Calculated properties

At the HSE06 level, ZrRu3C (Pm-3m, no. 221) shows a mean atomic volume of 13.3 Å^3/atom. At the PBEsol level, NbMo2RuN4 (P3m1, no. 156) shows a mean atomic volume of 10.0 Å^3/atom.